(101)-oriented α-cristobalite SiO₂ with 4.9 single surface silanol groups per square nanometer, etch step (*O)3Si(OCH3) + H2O(g) → (*O)3Si(OH) + CH3OH(g) (H2O replacing OCH3), 1.63 nm² cell by HSE06-D3(BJ)//r2SCAN+rVV10 with a CCSD(T) cluster correction (remark: r2SCAN+rVV10 missed its lab check on barriers) => activation barrier (from the adsorbed state) 1.76 eV, transition-state energy (relative to the separated reactants) 1.08 eV, reverse barrier (from the adsorbed products) 1.58 eV
biaxially strained (+3.0%) clean Si(001)-(2×1), reaction SiH2Cl2(g) → SiHCl2* + H* (dissociative adsorption) at the two atoms of one dimer (bare Si and bare Si), 2.51 nm² cell by rev-vdW-DF2//r2SCAN+rVV10 (remark: r2SCAN+rVV10 missed its lab check on barriers) => activation barrier (from the adsorbed state) 0.24 eV, transition-state energy (relative to the separated reactants) -0.21 eV, reverse barrier 2.02 eV, overall barrier (largest rise from any state to a later one) 0.24 eV